DFT results

When Ru₂MoNiAl₄ in P4mm, no. 99 is calculated with r²SCAN, the calculated density is 7.210 g/cm3, the mean nearest-neighbour distance is 2.542 Å, the a-axis length is 2.953 Å, the c-axis length is 12.27 Å and the average nearest-neighbor distance at the 14-coordinate Mo site is 2.882 Å. When ScNiLiAl in F4̄3m, no. 216 is calculated with MACE-MPA-0 (machine-learned potential), the min. optical phonon freq. at Γ (imag. as negative) is 169.8 1/cm. We ran vdW-DF-cx on Co₃CuAl₄ in Pmmm, no. 47 (remark: doubtful: it includes the strain energy of another functional's geometry) and found that its E_form is -0.5 eV per atom. We ran TM on NbCr₈ in I4/mmm, no. 139 and found that its density of states within about 0.2 eV of the Fermi energy is 0.626 states/eV per atom. We ran GGA-PBEsol on Co₂NiCu₃Sn₂ in Pm, no. 6 (-0.5% uniaxial strain along [001]) and found that its density of states within about 0.2 eV of the Fermi energy is 0.754 states/eV per atom, its spin polarization near the Fermi level is -36.13 %, its maximum local spin moment is 0.996 Bohr magnetons, its strain energy E_s is 0.174 meV atom⁻¹ and its σ_uniaxial (tensile > 0) is -0.756 GPa. We ran HSE06 on Fe₃GeO₄ in I4̄2m, no. 121 (remark: not the ground state) and found that its density of states within about 0.2 eV of the Fermi energy is 0.140 states/eV per atom, its spin polarization near the Fermi level is -100 % and its maximum local spin moment is 3.764 Bohr magnetons. When Hf₄InC₂Sb in P6̄m2, no. 187 is calculated with SevenNet-l3i5 (machine-learned potential), the cell volume per atom is 18 Å^3/atom. When MgPt₅Pd₂ in I4/mmm, no. 139 is calculated with HSE06, the cell volume per atom is 15 Å^3/atom.